compound & symmetry & system & functional & remark & result \\
\hline
W2Mo2P5As3 & Cm & - & r2SCAN+SOC & - & DOS within ~0.4 eV of E_F 0.196 states/eV per atom \\
YAu4Sn & P4/mmm & V_Y× defect, 24-atom cell & r2SCAN meta-GGA & - & DOS within ~0.4 eV of E_F 0.345 states/eV per atom \\
AuSn4Sb3 & Pmn21 & neutral Sn vacancy (site 2 of 3), 32-atom cell & r2SCAN meta-GGA & doubtful: a label or description may not fit the structure that was computed & DOS within ~0.4 eV of E_F 0.337 states/eV per atom \\
Ba6PdN & R-3 & S_N defect, 1 in 4 & HSE06 hybrid DFT & - & DOS within ~0.4 eV of E_F 0.816 states/eV per atom \\
Ti3Ta3Ge4 & C2 & Si_Ge defect (site 2 of 3), 1 in 12 & BLYP & - & DOS within ~0.4 eV of E_F 0.418 states/eV per atom \\
Ta2RuFe3 & P63/mmc & Ru_Fe× defect, 36-atom cell & r2SCAN meta-GGA & - & DOS within ~0.4 eV of E_F 0.987 states/eV per atom; near-E_F spin polarization -1.00 %; total spin magnetic moment of the cell 39.09 μB; largest atomic spin magnetic moment 2.551 μB \\
Ba2Pd6BAs & R-3m & P_B defect, 1 in 4 & TM & - & DOS within ~0.4 eV of E_F 0.519 states/eV per atom \\
Sc5Ir3 & P63/mcm & - & HSE06 hybrid DFT & - & DOS within ~0.4 eV of E_F 0.598 states/eV per atom \\
Ba2Pt5Au5 & Pmmm & Ag_Au defect (6-fold site), 1 in 10 & r2SCAN+SOC & - & DOS within ~0.4 eV of E_F 0.440 states/eV per atom \\
Ti2TaNbO8 & Immm & - & r2SCAN meta-GGA & - & DOS within ~0.4 eV of E_F 0.379 states/eV per atom; near-E_F spin polarization 73.57 %; largest atomic spin magnetic moment 0.508 μB \\
Zr2Pd4ZnAl & P-3m1 & - & GGA-PBEsol & - & DOS within ~0.4 eV of E_F 0.583 states/eV per atom \\
Ag5Cu4 & R3 & Au_Ag defect (site 1 of 3), 20% Au & rMS-RPBEl & - & DOS within ~0.4 eV of E_F 0.286 states/eV per atom \\